DFT results

Formula & Space group & Functional & Result \\
\hline
K3HBr2 & P-3m1 & r2SCAN+rVV10 & 3p-projected electron count per K site in the occupied bands 6.0; mean energy of the filled potassium 3p states measured from the valence band edge -12.82 eV; 1s-projected electron count per H site in the occupied bands 1.6; mean energy of the filled hydrogen 1s states measured from the valence band edge -0.15 eV; 4p-projected electron count per Br site in the occupied bands 5.8; mean energy of the filled bromine 4p states measured from the valence band edge -1.89 eV \\
Ni$_2$AsS$_2$ & P6$_3$/mmc & r2SCAN+rVV10 & 3d-projected electron count per Ni site in the occupied bands 8.7; normalized first moment of the occupied Ni 3d projected density of states about E$_F$ -2.53 eV; 4s-projected electron count per As site in the occupied bands 1.7; normalized first moment of the occupied As 4s projected density of states about E$_F$ -11.78 eV; 4p-projected electron count per As site in the occupied bands 3.5; normalized first moment of the occupied As 4p projected density of states about E$_F$ -4.61 eV \\